First-principles data

1. orthorhombic Mg2CdSe3 (space group Cmc2_1), (1 0 0) slab: r²SCAN+rVV10 γ_surf 0.53 J/m2
2. monoclinic Fe2O(PO4) (space group C2/c), (1 1 2) slab: r2SCAN γ_surf 1.11 J/m2
3. orthorhombic CuCdAlTe3 (space group C222_1), (3 1 0) slab: r²SCAN+rVV10 γ_surf 0.47 J/m2
4. rhombohedral NaSr3NbO6 (space group R-3c), (10-10) slab: r2SCAN γ_surf 1.13 J/m2
5. Cu4HfTe4 (space group I-42m), (105) surface: r²SCAN+rVV10 γ_surf 0.64 J/m2
6. orthorhombic La3SbN2 (space group Pmmn), (1 1 1) slab: r2SCAN γ_surf 0.76 J/m2
7. orthorhombic TiRhSi (space group Pnma), (1 0 1) slab: r2SCAN γ_surf 2.22 J/m2
8. Sc16O15 (space group R-3m), (10-14) surface: r2SCAN γ_surf 1.11 J/m2